DFT results

* Al0.67Sc0.33N in the zinc blende structure with titanium occupying 8.33% of the cation sites and carbon 8.33% of the anion sites, cell and ions relaxed to zero stress, single Al28Sc16Ti4C4N44 SQS cell: r²SCAN (remark: not checked against measurements) relative energy with respect to the wurtzite phase 126.8 meV per formula unit
* (101) surface of α-cristobalite SiO2 with a single-silanol density of 4.9 nm⁻², O atom (in C2H7O3Si; bonded to H and O; accepting an H bond from O, donating an H bond to O) of the adsorbed product of the step O-SiHMe2* + O3 → O-SiMe2(OOOH)* (earlier: SiH2Me2 binds at O-H and loses H as H2), adsorbed at an areal density of 0.61/nm²: HSE06 ΔSCF on r²SCAN+rVV10 geometries (remark: its lab check passed, but had no case like this; the product may have lower forms; less sure, as electrons probably drifted into a level that the hole pulls down) binding energy Eb of the oxygen 1s level with respect to the vacuum level of the surface without adsorbates (calibrated to one measured line) 539.46 eV, ΔEB(O 1s) relative to the substrate line 1.51 eV
* β-Ga2O3 [C2/m], Be on Ga's site next to In on Ga's site, charge 0, spin 1/2, on the Ga site with 4 O at a mean 1.84 Å and the Ga site with 6 O at a mean 2.00 Å, about C1 symmetry, nucleus: O with 1 Be at 1.84 Å, 1 Ga at 2.10 Å and 1 In at 2.22 Å, with the most spin: r²SCAN on HSE06 geometries (remark: in a test radical the isotropic part was over 25% off the all-electron value) ¹⁷O A_iso -96.0 MHz, electron–nuclear dipolar coupling constant T for ¹⁷O (A∥ = A_iso + 2T) -118 MHz
* initially bare α-MoO3(010), after adsorbing 5.4 HCl per nm², 1.29 nm² cell: HSE06//r²SCAN+rVV10 (remark: a rebuilt layer, which a real surface needn't reach; the slab may be too thin) E_VBM − E_vac for the upper half of the slab -9.06 eV, E_CBM − E_vac for the slab's top half -6.27 eV
* monoclinic (P21/c) HfO2 with Al on 9.38% of the cation sites and V on 9.38% of the cation sites, stress-free, one quasi-random Hf26Al3V3O64 cell: GGA-PBEsol (remark: not checked against measurements) energy above the polar orthorhombic phase (Pca2_1) -60.7 meV per formula unit
* Sn_n (n = 5) on O-precovered Mo(110) (½ ML O in threefold hollows, 2×1 periodicity), lowest-energy 3D or upright configuration: r²SCAN+rVV10 minimum Sn-Sn interatomic distance in the cluster 2.93 Å, distance to the nearest surface O atom 2.24 Å, overall charge state of the cluster from Bader charge analysis 1.03 e, net Hirshfeld spin moment of the cluster 0.0 μ_B, cluster/support interaction energy with the isolated cluster kept at its adsorbed geometry (positive for attraction) 8.21 eV
* a-Al2O3/a-InGaZn4O7 stack, O atom (bonded to 3 In at 2.07 to 2.15 Å; 2.4 Å from the defect's centre; 2.6 Å into the amorphous InGaZn4O7 from the interface) at an O vacancy (charge 0; 1.4 Å into the amorphous InGaZn4O7 from the interface) in a stack: r²SCAN ΔSCF on HSE06 geometries (remark: atoms' shifts narrowly missed their lab check; one small model of the interface) O 1s core-level shift with respect to the mean binding energy in the interior of a-InGaZn4O7 without the defect -0.42 eV
* pristine Co(0001), O atom (in C11H10Co2O5; bonded to C; O-C 1.14 Å) of the adsorbed product of the step CCTBA → CO* + C11H10Co2O5* (CCTBA dissociates at its Co-C bond), adsorbed at an areal density of 1.19/nm²: r²SCAN+rVV10 (remark: the product may have lower forms) Δz above the uppermost heavy atom of the adsorbate-free surface 4.3 Å